DFT results

compound & symmetry & functional & result \\
\hline
AuIn$_{3}$Ni$_{2}$ & #65 & DFT (LDA) & D(E) averaged from about 0.2 eV below to about 0.2 eV above E$_{F}$ 0.512 states/eV per atom \\
FeNb$_{3}$V$_{2}$ & #10 & DFT (PBEsol) & calculated band gap E$_{g}$ 0.00 eV \\